| crystal | symmetry | method | remark | theoretical band gap [eV] | measured |
|---|---|---|---|---|---|
| CsSn2MoF8 | P-1 | HSE06 hybrid DFT | - | 3.35 | - |
| CsNb(PO₄)₂ | #12 | HSE06 hybrid DFT | - | 4.26 | - |
| Ba₄RhO₂ | #63 | r2SCAN+rVV10 | - | 0.00 | - |
| brüggenite (Ca(IO₃)₂·H₂O) | - | r2SCAN meta-GGA | - | 4.15 | - |
| RbSeO₃F | #62 | r2SCAN meta-GGA | - | 4.34 | - |
| Fe₂ZnC | #166 | HSE06 hybrid DFT | - | 0.00 | - |
| V₂O₃F | #38 | HSE06 hybrid DFT | - | 2.00 | - |
| RbK₄Pu₃O₁₂ | #229 | HSE06 hybrid DFT | - | 2.23 | - |
| RbCeO(AsO4) | C2/c | r2SCAN meta-GGA | - | 2.27 | - |
| Ca₂IrIn₈ | #123 | r2SCAN meta-GGA | - | 0.00 | - |
| Ca₃Zn₂Sn | #65 | r2SCAN meta-GGA | - | 0.00 | - |
| ScAgGe | #62 | HSE06 hybrid DFT | - | 0.00 | - |
| Cs₄CuSb₂Cl₁₂ | #12 | r2SCAN+rVV10 | - | 0.47 | band gap 1.0 eV (2D triple-layered perovskite, direct) |
| K₃LaCl₆ | #14 | HSE06 hybrid DFT | - | 6.87 | - |
| GaSiO₃ | #162 | GW (G0W0@r2SCAN) | - | 6.63 | - |
| perovskite YTiO3 | Pnma | HSE06 hybrid DFT | - | 2.16 | band gap 1.0 eV (Mott gap, approximate) |
| KVO₂(HPO₄) | #61 | r2SCAN meta-GGA | - | 2.57 | - |
| CuInHfS₄ | #74 | r2SCAN meta-GGA | - | 0.54 | - |
| K2ZrI4Cl2 | C2/m | r2SCAN+rVV10 | - | 2.02 | - |
| Pt₄Sn₁₂Bi | #204 | r2SCAN meta-GGA | - | 0.00 | - |
| Na2MoS4 | P21/m | HSE06 hybrid DFT | - | 1.95 | - |
| Sr2La2CuTi3O12 | P4/mmm | HSE06 hybrid DFT | - | 1.42 | - |
| Rb3Tb3ZrS8 | R-3m | r2SCAN+rVV10 | 4f levels left out | 2.14 | - |
| hexagonal perovskite CsCuCl₃ | #178 | HSE06 hybrid DFT | - | 2.74 | CsCuCl3 (hexagonal, P6122): optical gap 2.2 eV (film, 298 K, direct, UV-Vis Tauc plot) |
| BiSAt | #11 | HSE06 hybrid DFT | - | 1.88 | - |
| Ba₆SbP₂Cl₃ | #12 | r2SCAN+rVV10 | - | 0.85 | - |
| V(PO₄)F | #15 | HSE06 hybrid DFT | - | 2.85 | - |
| SrLa₂Sc₂O₇ | #139 | HSE06 hybrid DFT | - | 4.94 | - |
| Ho₃GaO₆ | #36 | HSE06 hybrid DFT | 4f levels left out | 5.33 | - |
| Sr₃CrO₅ | #140 | HSE06 hybrid DFT | - | 3.31 | - |
| NaLiHg2Cl6 | R-3 | HSE06 hybrid DFT | - | 4.00 | - |
| ZrSbSe | #71 | r2SCAN meta-GGA | - | 0.00 | - |